Calculated properties

| crystal | symmetry | case | theory | remark | result |
|---|---|---|---|---|---|
| Mg2SnGeN4 | Pc | - | r2SCAN | - | average electronic part of the relative permittivity 5.053; long-wavelength refractive index n_∞ averaged over polarisation directions 2.248 |
| La4PAsSb2 | P2/m | +1% uniaxial strain along [001] | HSE06 | - | theoretical band gap 0.00 eV |
| Pt8Cu | I4/mmm | - | r2SCAN | - | theoretical band gap 0.00 eV |
| monoclinic SnSr2O4 | P21/m | - | r2SCAN | - | Sn-site bond length averaged over the 4 nearest neighbours 1.960 angstrom |
| monoclinic Zn2Mg3O5 | C2/m | under biaxial strain of -1.5% in the (010) plane | rigid-ion Morse (force field) | - | total energy per atom referenced to zero strain 4.827 meV atom⁻¹; average in-plane stress (tensile positive) -5.645 GPa |
| Ti4CN3 | Pmmm | - | LDA | - | volume 9.3 A^3/atom |
| VGaF6 | R-3 | +2.25% biaxial strain in the (0001) plane | HSE12s | - | lowest q = 0 optical phonon frequency ν_opt (minus sign if imaginary) 67.96 1/cm |
| trigonal Zn6S3SeTe2 | P3m1 | - | PET-OMAD-S (machine-learned potential) | without LO-TO splitting | highest optical phonon frequency at Γ 328 1/cm |